Calculated properties

hcp Ca, (0001)-oriented surface, 9.6 Å thick film / DFT (PBEsol) (remark: doubtful) / DOS near EF (about ±0.2 eV): 1.571 states/eV per atom